## STi (space group P-6m2, No. 187)
MS-PBEl results
density of states N(E) averaged over approximately EF ± 0.4 eV: 0.258 states/eV per atom

## Au2Hg2Pt4Zr (space group Imm2, No. 44)
WC results
remark: doubtful: it includes the strain energy of another functional's geometry
formation energy from the elements: -0.29 eV/atom

## Cs2S4SrZn2 (space group C2/m, No. 12), (010) facet, 8.1 Å thick
PET-OMat-S (machine-learned potential) results
surface energy σ: 0.40 J m⁻²

## Ba2Ga2SrZn2 (space group R-3m, No. 166), neutral missing Sr atom, 28-atom simulation cell
DFT-PBEsol results
density of states N(E) averaged over approximately EF ± 0.4 eV: 0.873 states/eV per atom

## Cu2Ti (space group P63/mmc, No. 194), Zn atom occupying a Cu lattice site (site 1 of 2), 1-in-24 replacement
DFT-PBEsol results
density of states N(E) averaged over approximately EF ± 0.4 eV: 1.037 states/eV per atom
spin polarisation near the Fermi level: 24.78 %
total spin moment per cell: 15.58 μ_B
largest single-site spin moment (m_max): 0.961 μ_B

## IrPd2Te6 (space group P-31m, No. 162), (10-10) facet, 18.5 Å thick
r²SCAN+SOC results
density of states N(E) averaged over approximately EF ± 0.2 eV: 0.441 states/eV per atom

## Br2I2LiMnNa (space group C2, No. 5)
DFT-r2SCAN results
transverse acoustic velocity vT in polycrystalline form: 1.151 km s⁻¹
Debye characteristic temperature from elastic data: 117.9 K

## Sr2HfBiO6 (space group P21/c), (010) surface, 11.9 Å film
DFT-HSE06 results
theoretical bandgap: 2.48 eV

## BrRhTe (space group P3m1, No. 156), free-standing 2D crystal, layer count 3
LDA+SOC results
remark: doubtful
E_vac − E_CBM: 4.22 eV

## AlGa2Hf2W (space group C2/m, No. 12)
DFT-r2SCAN results
theoretical density: 11.44 g/cc
nearest-neighbor distance averaged over all atoms: 2.761 Å
lattice parameter along the a axis: 9.038 Å
length of lattice vector b: 5.234 Å
cell length c: 5.285 Å
lattice parameter β (conventional cell): 124.8 degrees

## CoFe7 (space group I4/mmm, No. 139), neutral missing Co atom, 32-atom simulation cell
PBEsol+DMFT results
largest paramagnetic-state d-shell local moment at long times: 2.092 μ_B
largest instantaneous d-shell moment m_inst: 2.532 μ_B

## Nb4NiPt3Si8 (space group I-42m, No. 121)
DFT-r2SCAN results
volume per atom: 14.9 Å³ per atom

## A15 AuTa3
rev-vdW-DF2 results
density of states N(E) averaged over approximately EF ± 0.4 eV: 1.121 states/eV per atom

## CuZnGaSe3 (space group Cm), (010) surface, 7.9 Å film
PET-MAD-S 1.6+D3(BJ) (machine-learned potential) results
surface energy σ: 0.55 J m⁻²

## D022 Al3Ta
DFT-PBEsol results
density of states N(E) averaged over approximately EF ± 0.4 eV: 0.193 states/eV per atom

## CeN (space group Fm-3m)
DFT-r2SCAN results
average vF: 2.325 10⁵ m/s

## Ag3Bi2CsRb2 (space group R-3m, No. 166)
DFT-PBEsol results
bulk modulus: 18 GPa

## HfS2 (space group R-3m, No. 166), free-standing 2D crystal, layer count 4
WC results
electron effective mass: 0.42 mₑ

## GaPtSc (space group P-62m, No. 189)
SCAN results
density of states N(E) averaged over approximately EF ± 0.4 eV: 0.544 states/eV per atom

## B3N6NaPb2Sr2 (space group Fmmm, No. 69)
DFT-r2SCAN results
volume per atom: 15.4 Å³ per atom

## AsSnTe3 (space group R3m, No. 160), free-standing 2D crystal, layer count 2
r²SCAN+rVV10+SOC results
density of states N(E) averaged over approximately EF ± 0.2 eV: 0.442 states/eV per atom

## Sc3Te4 (space group C2/m, No. 12)
r²SCAN+D3(BJ)-ATM results
density of states N(E) averaged over approximately EF ± 0.2 eV: 0.498 states/eV per atom

## LaNi4Ti7 (space group Cm, No. 8), dopants close together
SevenNet-l3i5 (machine-learned potential) results
pair binding energy (negative = bound): -0.315 eV

## CuHf4Zn3 (space group P4/mmm, No. 123), (110) facet, 11.4 Å thick
DFT-HSE06 results
WF: 4.32 eV